First-principles data

At the HSE06 hybrid DFT level, a neutral Ru vacancy in RuRhCo (I4mm) (27-atom cell) (remark: doubtful: the run may have ended in a false, metastable or unconverged electronic or spin state) shows an electronic density of states near the Fermi level (within about 0.4 eV) of 0.601 states/eV per atom, a spin polarisation of the electronic states near the Fermi level of 10.60 %, a net spin magnetic moment per cell of 32.47 Bohr magnetons and a largest on-site spin moment of 2.502 Bohr magnetons.
According to BEEF-vdW, PdNi2Ag3In9 (P3m1) has an electronic density of states near the Fermi level (within about 0.4 eV) of 0.367 states/eV per atom.
According to mBEEF, P$_{S}$ (site 4 of 4) in TaWS$_{4}$ (R3m, rhombohedral) (site fraction 1/16) has an electronic density of states near the Fermi level (within about 0.4 eV) of 0.321 states/eV per atom.
According to r2SCAN+rVV10, Hf substituting for Ti in L12 TiCo3 (Pm-3m) (1 in 8) (remark: doubtful) has an electronic density of states near the Fermi level (within about 0.4 eV) of 0.747 states/eV per atom, a spin polarisation of the electronic states near the Fermi level of -87.68 %, a net spin magnetic moment per cell of 23.1 Bohr magnetons and a largest on-site spin moment of 1.361 Bohr magnetons.
At the DFT (PBEsol) level, LiFeMoO$_{4}$Cl (P2$_{1}$/m, monoclinic) shows an electronic density of states near the Fermi level (within about 0.4 eV) of 0.406 states/eV per atom, a spin polarisation of the electronic states near the Fermi level of -99.53 % and a largest on-site spin moment of 3.356 Bohr magnetons.
At the r2SCAN meta-GGA level, CaRh$_{2}$Si$_{2}$ (I4/mmm, tetragonal) shows an electronic density of states near the Fermi level (within about 0.4 eV) of 0.327 states/eV per atom.
At the optB88-vdW level, a neutral Ru vacancy (next to 4 Pt and 8 Ru) in Ru5Pt3 (Cmm2) (32-atom cell) shows an electronic density of states near the Fermi level (within about 0.4 eV) of 1.202 states/eV per atom.
At the DFT (PBEsol) level, CrFePd$_{5}$Pt (Amm2, orthorhombic) shows an electronic density of states near the Fermi level (within about 0.4 eV) of 1.174 states/eV per atom, a spin polarisation of the electronic states near the Fermi level of 18.92 %, a largest on-site spin moment of 3.272 Bohr magnetons and a mixing enthalpy with respect to P4/mmm CrFePt$_{6}$ and P4/mmm CrFePd$_{6}$ of -7.075 meV per atom.
At the HSE06 hybrid DFT level, neutral v$_{Fe}$ (4-fold site) in Fe$_{6}$SiGe$_{2}$ (P31m, trigonal) (calculated in a cell of 27 atoms) shows an electronic density of states near the Fermi level (within about 0.4 eV) of 0.352 states/eV per atom, a spin polarisation of the electronic states near the Fermi level of -15.44 %, a net spin magnetic moment per cell of 43.02 Bohr magnetons and a largest on-site spin moment of 3.001 Bohr magnetons.
According to DFT (PBEsol), YCuIn (P-62m, hexagonal) has an electronic density of states near the Fermi level (within about 0.4 eV) of 0.512 states/eV per atom.
At the MS-B86bl level, TaMoC$_{2}$ (P3, trigonal) shows an electronic density of states near the Fermi level (within about 0.4 eV) of 0.303 states/eV per atom.
At the rVV10 level, N$_{Se}$ (site 1 of 2) in 4Hb-TaSe$_{2}$ (site fraction 1/24) shows an electronic density of states near the Fermi level (within about 0.4 eV) of 0.581 states/eV per atom.
According to MGGAC, YPt2Ge (P63/mmc) has an electronic density of states near the Fermi level (within about 0.4 eV) of 0.364 states/eV per atom.
At the r2SCAN meta-GGA level, Ga$_{Ge}$ in Ti$_{5}$Ge$_{3}$ (P-31m, trigonal) (site fraction 1/18) shows an electronic density of states near the Fermi level (within about 0.4 eV) of 0.671 states/eV per atom.
At the DFT (PBEsol) level, neutral v$_{I}$ in Sr$_{2}$CuO$_{2}$ClI (I4mm, tetragonal) (calculated in a cell of 35 atoms) shows an electronic density of states near the Fermi level (within about 0.4 eV) of 0.099 states/eV per atom.
According to BEEF-vdW, Sn$_{Pt}$ in L12-ordered Fe$_{3}$Pt (site fraction 1/8) has an electronic density of states near the Fermi level (within about 0.4 eV) of 1.086 states/eV per atom, a spin polarisation of the electronic states near the Fermi level of -42.28 % and a largest on-site spin moment of 2.579 Bohr magnetons.